Relaxed structures from a DFT study of these cases:
- an O vacancy with added S near the interface of monoclinic HfO2(001) on amorphous SiO2
- an O vacancy near the interface of monoclinic HfO2(001) on amorphous SiO2

They can include metastable forms and reference structures, such as a clean host or a free molecule. Learned potentials proposed many of the starting structures, and made any amorphous part.

A periodic cell (Hf50O177SSi39, charge +3, net moment 1 μB), relaxed in r2SCAN:
267
Lattice="11.4649 0 0 0.1224 11.5557 0 0 0 26.6217" pbc="T T T"
O 0.54 4.083 0.041
O 3.459 11.33 0.044
O 10.541 1.833 0.092
O 2.888 8.659 0.099
O 7.97 8.826 0.091
O 1.197 6.747 0.23
O 6.238 4.175 0.28
O 2.812 2.294 0.488
O 9.67 5.312 0.478
O 0.591 9.346 0.487
O 7.411 0.342 0.645
O 5.468 7.033 0.736
Hf 5.515 11.401 0.782
Hf 3.557 6.787 0.945
Hf 10.018 8.996 0.964
Hf 0.838 2.254 1.184
Hf 7.841 4.481 1.222
Hf 4.794 3.223 1.34
Hf 9.26 0.784 1.419
Hf 2.407 10.105 1.531
Hf 0.165 5.579 1.556
Hf 6.868 7.959 1.642
O 3.666 4.898 1.733
O 1.22 0.323 1.755
O 8.344 2.641 1.769
O 5.942 9.718 1.891
O 10.672 7.353 1.99
O 5.559 1.443 2.326
O 7.795 6.161 2.438
O 10.204 10.685 2.409
O 0.966 3.768 2.53
O 3.334 8.388 2.563
O 3.975 11.012 2.646
O 10.836 1.744 2.711
O 8.663 8.672 2.706
O 6.363 4.009 2.806
O 1.739 6.275 2.795
O 8.182 0.54 3.242
O 3.636 2.86 3.205
O 10.354 5.106 3.194
O 1.312 9.758 3.273
O 5.941 7.581 3.478
Hf 0.278 0.016 3.647
Hf 7.214 2.292 3.667
Hf 2.691 4.625 3.663
Hf 9.55 6.977 3.691
Hf 4.906 9.347 3.708
Hf 4.041 1.067 4.003
Hf 10.923 3.366 4.128
Hf 6.38 5.689 4.143
Hf 1.836 7.931 4.107
Hf 8.733 10.298 4.08
O 2.016 0.809 4.372
O 8.921 3.025 4.494
O 4.384 5.398 4.457
O 11.287 7.571 4.543
O 6.721 10.026 4.456
O 5.931 1.327 5.018
O 10.612 10.564 5.038
O 1.377 3.648 5.076
O 8.278 5.941 5.088
O 3.718 8.256 5.139
O 11.225 1.482 5.319
O 4.427 10.74 5.293
O 6.675 3.798 5.377
O 2.127 6.097 5.386
O 9.012 8.408 5.352
O 3.672 2.062 5.891
O 10.564 4.424 5.91
O 1.437 8.981 5.905
O 8.349 11.345 5.901
O 6.019 6.623 6.025
Hf 1.67 1.771 6.251
Hf 8.554 4.084 6.32
Hf 3.994 6.392 6.34
Hf 10.922 8.655 6.307
Hf 6.353 10.985 6.257
Hf 9.975 0.437 6.688
Hf 5.394 2.779 6.694
Hf 0.84 5.089 6.741
Hf 7.752 7.38 6.745
Hf 3.18 9.673 6.699
O 2.187 11.459 6.989
O 4.449 4.564 7.111
O 6.808 9.175 7.11
O 9.086 2.28 7.152
O 11.394 6.892 7.213
O 10.961 10.311 7.621
O 6.319 1.079 7.659
O 1.727 3.389 7.68
O 8.628 5.701 7.724
O 4.077 7.995 7.744
O 0.183 1.321 7.948
O 4.864 10.565 7.902
O 7.104 3.651 7.99
O 2.517 5.957 8.011
O 9.415 8.232 8.009
O 8.885 0.099 8.511
O 4.39 2.478 8.54
O 2.094 9.345 8.492
O 11.185 4.719 8.559
O 6.72 7.089 8.652
Hf 1.193 11.151 8.819
Hf 8.018 1.914 8.898
Hf 3.419 4.268 8.928
Hf 5.721 8.851 8.927
Hf 10.311 6.559 9.012
Hf 4.879 0.634 9.234
Hf 0.247 2.94 9.322
Hf 9.4 9.837 9.319
Hf 7.155 5.263 9.374
Hf 2.562 7.585 9.422
O 2.847 0.347 9.552
O 5.165 4.968 9.834
O 7.434 9.566 9.787
O 9.734 2.422 9.926
O 0.596 7.097 9.912
O 11.315 10.159 10.135
O 2.107 3.241 10.245
O 6.746 0.882 10.307
O 9.031 5.436 10.311
O 4.478 7.806 10.37
O 5.169 10.307 10.532
O 0.592 1.051 10.594
O 7.402 3.388 10.559
O 2.914 5.662 10.612
O 9.752 7.955 10.718
O 4.513 1.653 11.049
O 2.117 8.864 11.085
O 11.352 4.003 11.171
O 9.034 10.999 11.16
Hf 2.536 1.356 11.325
Hf 9.327 3.806 11.462
O 6.805 6.213 11.467
Hf 4.798 6.024 11.584
Hf 0.162 8.196 11.705
Hf 7.085 10.491 11.655
Hf 10.859 11.406 11.678
Hf 6.299 2.241 11.837
Hf 3.791 9.621 11.885
Hf 1.641 4.67 12.003
O 2.74 11.246 12.293
Hf 8.423 7.086 12.449
O 5.188 3.94 12.495
O 7.589 8.854 12.491
O 1.532 6.874 12.574
O 11.12 9.826 12.692
O 2.674 2.961 12.758
O 7.341 0.576 13.036
O 8.049 2.883 13.008
O 9.428 5.013 13.035
O 4.017 7.862 12.967
O 5.325 10.668 13.104
O 3.427 5.471 13.248
O 10.526 7.128 13.237
Si 4.1 3.241 13.53
O 0.137 0.702 13.556
O 4.973 1.765 13.589
S 10.392 1.904 13.553
O 0.54 4.799 13.623
Si 2.805 6.95 13.583
Si 8.252 1.566 13.948
Si 10.657 5.609 13.944
Si 4.93 0.217 14.267
O 7.873 6.77 14.32
O 1.47 9.853 14.374
Si 0.514 11.115 14.796
O 3.484 0.05 14.921
O 3.814 3.538 15.049
O 2.378 7.449 15.061
O 10.503 10.72 15.283
O 5.939 0.242 15.518
O 7.956 1.736 15.504
O 10.444 5.368 15.521
Si 1.759 8.83 15.641
O 9.183 8.506 15.684
Si 8.068 7.328 15.817
O 1.197 0.298 15.987
O 0.316 8.687 16.332
Si 10.323 9.428 16.292
Si 2.835 11.297 16.307
Si 6.624 1.393 16.436
O 6.68 7.877 16.392
O 5.749 2.748 16.595
Si 4.391 3.653 16.552
O 2.772 9.689 16.568
O 4.572 5.234 16.783
O 8.6 6.289 16.96
Si 10.057 5.6 17.088
O 3.372 0.488 17.549
O 3.262 3.105 17.559
O 4.451 7.767 17.627
O 11.204 6.561 17.708
O 9.924 9.98 17.72
Si 5.979 8.315 17.774
O 6.995 0.795 17.868
Si 3.98 6.24 17.924
O 6.256 9.892 17.899
O 2.372 6.172 17.994
O 9.995 4.345 18.133
Si 2.947 1.79 18.439
O 1.383 1.678 18.774
Si 0.959 6.363 18.762
Si 6.866 11.055 18.843
O 6.542 7.644 19.145
Si 9.872 10.52 19.236
O 4.705 5.74 19.282
O 10.627 0.311 19.353
O 0.585 5.052 19.634
O 8.292 10.73 19.552
O 3.893 1.809 19.728
Si 10.634 4.252 19.657
O 1.065 7.676 19.672
Si 0.239 1.386 19.892
O 5.716 11.307 19.936
Si 5.983 6.408 20.025
O 10.881 2.741 20.124
O 7.2 5.381 20.247
O 10.566 9.414 20.188
O 1.711 10.047 20.517
Si 0.575 8.876 20.603
Si 4.679 0.811 20.73
O 9.678 4.909 20.786
O 0.989 0.901 21.256
Si 8.223 5.015 21.45
O 5.756 1.695 21.534
O 5.408 6.824 21.491
O 3.524 0.042 21.591
Si 2.073 11.192 21.625
O 5.183 4.186 22.012
O 7.717 3.583 22.08
O 0.474 8.405 22.149
Si 6.226 2.992 22.353
Si 5.006 5.698 22.578
O 8.208 6.209 22.584
O 3.521 5.817 23.138
O 1.648 10.575 23.084
Si 0.713 9.286 23.472
O 6.11 2.485 23.904
O 5.981 5.843 23.867
Si 7.376 6.62 23.93
O 10.772 9.765 24.101
O 10.137 0.689 24.329
O 7.073 8.184 24.25
O 11.191 3.003 24.401
O 1.762 4.565 24.384
O 8.261 10.427 24.49
O 3.58 1.446 24.557
Si 3.242 5.143 24.585
O 1.361 8.346 24.609
O 10.788 5.545 24.729
Si 9.779 10.781 24.82
Si 4.863 2.432 24.897
O 4.202 3.894 25.012
Si 0.349 4.352 25.04
Si 11.108 1.62 25.172
O 8.197 6.059 25.219
Si 7.281 9.41 25.291
O 1.152 1.093 25.625
O 3.433 6.212 25.728
Si 9.721 6.231 25.721
O 6.013 10.268 25.813
Si 2.781 1.114 25.922
O 10.18 7.732 26.007
Si 1.391 8.217 26.197
O 5.247 1.82 26.378
O 9.856 10.827 26.471

A periodic cell (Hf50O177SSi39, charge +4), relaxed in r2SCAN:
267
Lattice="11.4649 0 0 0.1224 11.5557 0 0 0 26.6217" pbc="T T T"
O 0.547 4.083 0.038
O 10.544 1.807 0.084
O 2.911 8.647 0.115
O 7.977 8.81 0.074
O 3.51 11.339 0.068
O 1.179 6.751 0.179
O 6.219 4.141 0.262
O 2.84 2.299 0.522
O 9.671 5.296 0.484
O 0.609 9.33 0.489
O 7.482 0.273 0.613
Hf 5.681 11.396 0.708
O 5.439 6.976 0.771
Hf 10.022 9.004 0.975
Hf 3.523 6.794 1.065
Hf 0.828 2.238 1.194
Hf 7.828 4.485 1.222
Hf 9.2 0.776 1.389
Hf 4.768 3.19 1.394
Hf 2.455 10.126 1.543
Hf 0.15 5.562 1.566
Hf 6.86 7.962 1.637
O 1.238 0.32 1.755
O 8.348 2.667 1.769
O 3.672 4.884 1.756
O 5.922 9.714 1.874
O 10.686 7.351 1.986
O 5.534 1.439 2.362
O 7.795 6.162 2.429
O 10.187 10.68 2.392
O 0.965 3.779 2.529
O 3.348 8.375 2.574
O 10.855 1.748 2.714
O 1.77 6.292 2.749
O 8.649 8.664 2.694
O 3.942 10.98 2.734
O 6.355 4.015 2.798
O 3.62 2.86 3.237
O 10.361 5.11 3.192
O 8.195 0.557 3.261
O 1.308 9.752 3.26
O 5.944 7.583 3.466
Hf 0.274 0.017 3.642
Hf 7.203 2.291 3.676
Hf 2.679 4.623 3.681
Hf 9.547 6.979 3.693
Hf 4.912 9.359 3.732
Hf 4.039 1.056 4.025
Hf 10.919 3.355 4.133
Hf 6.377 5.688 4.146
Hf 1.828 7.942 4.116
Hf 8.733 10.306 4.078
O 2.003 0.807 4.383
O 8.915 3.036 4.488
O 4.378 5.411 4.45
O 11.287 7.569 4.54
O 6.722 10.033 4.454
O 5.935 1.33 5.038
O 10.614 10.563 5.032
O 1.371 3.646 5.081
O 8.276 5.945 5.082
O 3.713 8.265 5.142
O 11.215 1.486 5.322
O 9.012 8.409 5.345
O 4.44 10.742 5.327
O 6.667 3.804 5.372
O 2.119 6.096 5.372
O 3.668 2.053 5.909
O 10.558 4.425 5.911
O 1.434 8.984 5.908
O 8.353 11.336 5.904
O 6.014 6.628 6.02
Hf 1.663 1.768 6.259
Hf 8.55 4.086 6.321
Hf 3.989 6.396 6.34
Hf 10.915 8.659 6.311
Hf 6.358 10.988 6.274
Hf 9.973 0.439 6.692
Hf 5.392 2.779 6.701
Hf 0.832 5.088 6.745
Hf 7.749 7.382 6.746
Hf 3.181 9.677 6.713
O 2.182 11.457 6.997
O 9.076 2.279 7.148
O 4.441 4.565 7.104
O 6.805 9.175 7.112
O 11.389 6.894 7.21
O 10.959 10.311 7.625
O 6.317 1.077 7.669
O 1.722 3.39 7.684
O 8.624 5.702 7.72
O 4.073 7.993 7.747
O 4.864 10.562 7.918
O 0.178 1.322 7.951
O 7.098 3.652 7.986
O 2.511 5.959 8.004
O 9.412 8.235 8.007
O 8.883 0.101 8.515
O 4.393 2.483 8.548
O 2.091 9.347 8.504
O 11.181 4.721 8.559
O 6.718 7.09 8.649
Hf 1.187 11.154 8.828
Hf 8.013 1.915 8.9
Hf 3.416 4.268 8.925
Hf 5.719 8.85 8.935
Hf 10.307 6.56 9.01
Hf 4.875 0.635 9.243
Hf 0.244 2.941 9.325
Hf 9.398 9.839 9.324
Hf 7.15 5.264 9.371
Hf 2.559 7.58 9.422
O 2.842 0.355 9.553
O 5.159 4.975 9.829
O 7.432 9.569 9.789
O 9.73 2.428 9.922
O 0.589 7.1 9.911
O 11.316 10.154 10.145
O 2.105 3.243 10.249
O 6.745 0.884 10.313
O 9.027 5.44 10.311
O 4.473 7.81 10.372
O 5.169 10.309 10.54
O 0.586 1.051 10.598
O 7.398 3.391 10.556
O 2.908 5.666 10.61
O 9.742 7.959 10.719
O 4.508 1.649 11.057
O 2.116 8.851 11.096
O 11.348 4.005 11.172
O 9.034 11 11.164
Hf 2.532 1.355 11.331
Hf 9.321 3.805 11.457
O 6.8 6.217 11.459
Hf 4.796 6.024 11.585
Hf 0.153 8.203 11.705
Hf 7.082 10.501 11.658
Hf 10.858 11.405 11.69
Hf 6.296 2.245 11.84
Hf 3.799 9.618 11.894
Hf 1.646 4.667 11.991
O 2.729 11.234 12.284
Hf 8.418 7.091 12.428
O 5.183 3.947 12.49
O 7.581 8.855 12.49
O 1.529 6.883 12.581
O 11.11 9.822 12.702
O 2.671 2.962 12.761
O 7.338 0.58 13.039
O 8.051 2.885 13.004
O 9.414 5.024 13.03
O 4.024 7.851 12.966
O 5.319 10.674 13.108
O 3.417 5.466 13.245
O 10.518 7.132 13.23
Si 4.099 3.251 13.532
O 0.131 0.696 13.571
O 4.977 1.776 13.592
S 10.393 1.902 13.557
O 0.536 4.818 13.612
Si 2.808 6.949 13.589
Si 8.251 1.57 13.95
Si 10.646 5.617 13.934
Si 4.931 0.228 14.27
O 7.857 6.779 14.31
O 1.468 9.857 14.384
Si 0.513 11.116 14.817
O 3.479 0.072 14.914
O 3.819 3.552 15.051
O 2.388 7.454 15.065
O 10.507 10.713 15.313
O 5.938 0.246 15.522
O 7.955 1.743 15.504
O 10.431 5.353 15.505
Si 1.776 8.838 15.649
O 9.221 8.471 15.674
Si 8.07 7.33 15.81
O 1.201 0.301 16.002
Si 10.338 9.407 16.306
Si 2.844 11.309 16.308
Si 6.626 1.398 16.438
O 6.703 7.918 16.396
O 0.342 8.691 16.359
O 5.75 2.752 16.599
Si 4.397 3.66 16.554
O 2.798 9.7 16.562
O 4.59 5.239 16.793
O 8.579 6.265 16.94
Si 10.04 5.581 17.069
O 3.386 0.502 17.547
O 3.263 3.12 17.559
O 4.454 7.771 17.607
O 11.188 6.547 17.677
O 9.906 9.923 17.739
Si 5.975 8.334 17.773
O 7.004 0.803 17.87
Si 3.976 6.25 17.916
O 6.234 9.912 17.913
O 2.367 6.175 17.967
O 9.984 4.326 18.11
Si 2.947 1.802 18.433
Si 0.949 6.356 18.727
O 1.381 1.681 18.756
Si 6.865 11.069 18.849
O 6.532 7.66 19.146
Si 9.865 10.509 19.238
O 10.627 0.299 19.317
O 4.679 5.771 19.295
Si 10.627 4.241 19.632
O 0.576 5.048 19.605
O 1.043 7.681 19.621
O 8.289 10.731 19.557
O 3.88 1.823 19.732
Si 0.232 1.38 19.862
O 5.726 11.338 19.949
Si 5.967 6.429 20.027
O 10.872 2.732 20.104
O 7.18 5.396 20.243
O 10.566 9.427 20.216
O 1.715 10.04 20.491
Si 0.582 8.867 20.58
Si 4.663 0.824 20.733
O 9.668 4.9 20.755
O 0.974 0.89 21.229
Si 8.217 5.008 21.423
O 5.405 6.847 21.5
O 3.51 0.043 21.583
O 5.71 1.713 21.57
Si 2.062 11.187 21.6
O 7.698 3.58 22.048
O 5.158 4.215 22.036
O 0.526 8.362 22.12
Si 6.207 3.016 22.353
Si 5.006 5.731 22.594
O 8.225 6.18 22.579
O 1.631 10.573 23.058
O 3.532 5.884 23.192
Si 0.724 9.263 23.433
O 6.125 2.544 23.918
O 5.988 5.863 23.879
Si 7.402 6.606 23.917
O 10.753 9.697 24.029
O 7.145 8.178 24.21
O 10.21 0.643 24.303
O 11.209 2.977 24.401
O 1.743 4.586 24.364
O 8.281 10.44 24.49
O 3.616 1.475 24.598
Si 3.214 5.155 24.596
O 1.392 8.367 24.596
O 10.772 5.522 24.725
Si 9.82 10.743 24.785
Si 4.888 2.476 24.917
O 4.189 3.93 25.027
Si 0.337 4.334 25.039
Si 11.134 1.591 25.175
O 8.191 6.037 25.228
Si 7.301 9.401 25.261
O 1.188 1.104 25.652
Si 9.715 6.208 25.726
O 5.989 10.2 25.741
O 3.331 6.192 25.804
Si 2.815 1.116 25.96
O 10.175 7.714 26.004
Si 1.424 8.239 26.179
O 5.296 1.851 26.388
O 9.946 10.766 26.427

A periodic cell (Hf50O177SSi39, charge +2), relaxed in r2SCAN:
267
Lattice="11.4649 0 0 0.1224 11.5557 0 0 0 26.6217" pbc="T T T"
O 10.523 1.826 0.116
O 0.541 4.066 0.062
O 2.931 8.62 0.097
O 7.983 8.821 0.09
O 3.483 11.319 0.075
O 1.205 6.723 0.229
O 6.243 4.136 0.301
O 2.841 2.296 0.507
O 9.679 5.318 0.491
O 0.645 9.312 0.516
O 7.502 0.271 0.603
Hf 5.738 11.401 0.642
O 5.511 7.009 0.762
Hf 3.601 6.773 0.981
Hf 10.052 9.011 0.963
Hf 0.831 2.236 1.207
Hf 7.84 4.491 1.244
Hf 4.793 3.178 1.339
Hf 9.177 0.774 1.39
Hf 2.471 10.102 1.529
Hf 0.178 5.576 1.568
Hf 6.888 7.99 1.654
O 1.25 0.312 1.767
O 8.394 2.694 1.841
O 3.704 4.886 1.771
O 5.936 9.741 1.892
O 10.696 7.354 2.011
O 5.547 1.464 2.351
O 10.201 10.697 2.411
O 0.985 3.781 2.541
O 7.819 6.178 2.461
O 3.367 8.375 2.575
O 10.888 1.755 2.749
O 8.682 8.679 2.724
O 6.382 4.033 2.833
O 1.762 6.279 2.803
O 3.928 10.981 2.768
O 3.619 2.853 3.222
O 10.365 5.104 3.217
O 8.188 0.551 3.27
O 1.318 9.743 3.269
O 5.963 7.593 3.491
Hf 0.297 0.011 3.635
Hf 7.234 2.306 3.672
Hf 2.715 4.623 3.666
Hf 9.572 6.98 3.699
Hf 4.927 9.368 3.722
Hf 4.066 1.066 4
Hf 10.945 3.363 4.137
Hf 6.406 5.706 4.149
Hf 1.856 7.941 4.101
Hf 8.765 10.316 4.078
O 2.026 0.814 4.396
O 4.407 5.412 4.473
O 6.753 10.029 4.481
O 8.95 2.993 4.569
O 11.313 7.554 4.573
O 5.954 1.332 5.045
O 10.634 10.563 5.039
O 1.392 3.649 5.095
O 8.303 5.941 5.116
O 3.737 8.261 5.15
O 4.47 10.739 5.343
O 11.242 1.484 5.352
O 6.702 3.807 5.398
O 2.148 6.099 5.406
O 9.044 8.41 5.388
O 3.696 2.072 5.906
O 10.591 4.449 5.934
O 1.465 8.992 5.909
O 8.382 11.381 5.915
O 6.045 6.643 6.044
Hf 1.697 1.771 6.243
Hf 8.589 4.082 6.34
Hf 4.02 6.401 6.338
Hf 10.958 8.655 6.32
Hf 6.393 10.991 6.269
Hf 10.011 0.435 6.703
Hf 5.423 2.78 6.692
Hf 0.866 5.098 6.747
Hf 3.21 9.672 6.702
Hf 7.784 7.38 6.763
O 2.226 11.463 7.001
O 4.472 4.569 7.11
O 6.863 9.188 7.144
O 9.2 2.327 7.289
O 11.454 6.909 7.279
O 10.987 10.312 7.601
O 6.375 1.094 7.69
O 1.748 3.399 7.698
O 8.67 5.704 7.752
O 4.101 8.001 7.758
O 4.904 10.57 7.927
O 0.214 1.322 7.974
O 7.139 3.651 7.999
O 2.545 5.967 8.033
O 9.451 8.206 8.074
O 8.895 0.086 8.531
O 4.424 2.483 8.547
O 2.104 9.332 8.505
O 11.211 4.724 8.597
O 6.755 7.093 8.67
Hf 1.249 11.154 8.821
Hf 8.033 1.898 8.926
Hf 3.477 4.284 8.928
Hf 5.747 8.855 8.939
Hf 10.381 6.569 9.07
Hf 4.904 0.639 9.245
Hf 0.325 2.943 9.318
Hf 9.392 9.822 9.345
Hf 7.243 5.27 9.367
Hf 2.598 7.585 9.437
O 2.894 0.331 9.583
O 5.241 4.994 9.81
O 7.427 9.547 9.835
O 0.628 7.137 10.032
O 11.257 10.364 10.092
O 2.147 3.27 10.236
O 6.752 0.889 10.325
O 9.751 2.122 10.276
O 9.109 5.428 10.338
O 4.501 7.82 10.383
O 0.716 1.144 10.544
O 7.499 3.391 10.531
O 2.975 5.659 10.603
O 5.174 10.312 10.567
O 9.835 8.035 10.857
O 4.531 1.675 11.048
O 2.164 8.903 11.098
O 11.356 3.974 11.172
O 8.979 10.947 11.161
Hf 10.554 0.283 11.391
Hf 2.597 1.35 11.371
O 6.883 6.255 11.502
Hf 9.336 3.819 11.579
Hf 4.878 6.028 11.553
Hf 7.076 10.54 11.688
Hf 6.313 2.302 11.829
Hf 0.286 8.278 11.834
Hf 3.833 9.612 11.936
Hf 1.641 4.673 11.954
O 2.764 11.228 12.326
O 5.2 4.014 12.394
O 1.625 6.821 12.53
Hf 8.475 7.177 12.5
O 7.548 8.892 12.541
O 11.322 10.218 12.515
O 2.685 2.994 12.745
O 7.456 0.767 13.005
O 4.053 7.799 12.995
O 7.807 3.174 13.082
O 9.494 5.112 13.078
O 5.363 10.792 13.105
O 3.486 5.368 13.236
O 10.626 7.227 13.335
O 10.972 0.72 13.365
Si 4.094 3.436 13.496
O 5.029 1.919 13.568
O 0.584 4.842 13.616
Si 2.863 6.844 13.59
S 10.342 2.171 13.855
Si 8.187 1.871 13.986
Si 10.736 5.681 13.995
O 1.242 9.18 14.013
Si 0.216 10.588 14.107
Si 4.934 0.377 14.229
O 8.023 6.911 14.406
O 3.449 0.311 14.782
O 10.354 10.182 14.948
O 3.854 3.602 15.045
O 2.416 7.16 15.104
O 1.111 11.453 15.18
O 5.899 0.304 15.507
O 7.826 1.929 15.543
Si 1.721 8.585 15.475
O 10.55 5.419 15.574
Si 2.566 11.234 15.856
Si 8.055 7.217 15.986
O 2.812 9.634 16.032
O 9.15 8.362 16.319
Si 10.406 9.334 16.337
O 0.39 8.554 16.369
Si 6.558 1.433 16.47
O 6.602 7.684 16.471
Si 4.272 3.608 16.598
O 5.613 2.708 16.751
O 4.483 5.162 16.931
O 8.503 5.973 16.948
Si 10.04 5.501 17.13
O 2.666 0.369 17.265
O 3.055 2.984 17.447
O 4.309 7.754 17.593
O 10.329 10.322 17.592
O 6.984 0.749 17.849
Si 5.843 8.29 17.755
O 6.139 9.873 17.779
O 11.04 6.555 17.859
O 2.238 6.114 17.955
Si 3.843 6.236 17.966
O 10.091 4.201 18.122
Si 2.681 1.637 18.263
Si 6.867 10.957 18.748
Si 0.881 6.346 18.809
O 1.203 1.741 18.864
O 6.363 7.73 19.19
Si 9.943 10.524 19.152
O 8.326 10.516 19.297
O 3.828 1.414 19.357
O 4.512 5.854 19.388
O 10.493 0.349 19.624
Si 10.608 4.226 19.7
O 0.545 5.051 19.72
O 1.135 7.661 19.683
O 10.593 9.335 20.037
O 5.832 11.201 19.961
Si 0.159 1.412 20.057
Si 5.838 6.486 20.077
O 7.057 5.446 20.218
O 10.829 2.775 20.338
O 1.68 10.081 20.491
Si 4.653 0.715 20.556
Si 0.588 8.871 20.57
O 9.548 4.952 20.674
O 5.585 1.827 21.252
O 1.012 0.915 21.351
Si 8.111 5.021 21.375
O 3.544 0.015 21.526
O 5.351 6.898 21.57
Si 2.092 11.18 21.631
O 7.606 3.568 21.952
O 5.101 4.253 22.008
O 0.48 8.407 22.117
Si 6.102 2.998 22.219
O 8.16 6.165 22.549
Si 4.967 5.745 22.635
O 1.717 10.519 23.079
O 3.488 5.867 23.207
Si 0.74 9.256 23.461
O 5.999 2.365 23.724
O 5.974 5.844 23.9
Si 7.39 6.59 23.924
O 10.788 9.751 24.033
O 7.152 8.16 24.217
O 10.167 0.668 24.331
O 11.176 2.988 24.428
O 1.773 4.503 24.407
O 8.297 10.42 24.51
O 3.532 1.411 24.563
Si 3.241 5.105 24.616
O 1.367 8.322 24.615
O 10.82 5.541 24.745
Si 4.841 2.376 24.83
Si 9.826 10.75 24.822
O 4.237 3.86 24.944
Si 0.352 4.327 25.064
Si 11.102 1.605 25.206
O 8.23 6.017 25.194
Si 7.304 9.386 25.271
O 1.151 1.103 25.684
Si 9.74 6.225 25.729
O 5.97 10.163 25.718
O 3.449 6.124 25.795
Si 2.79 1.092 25.964
O 10.188 7.729 26.01
Si 1.426 8.194 26.209
O 5.282 1.798 26.308
O 9.997 10.768 26.447
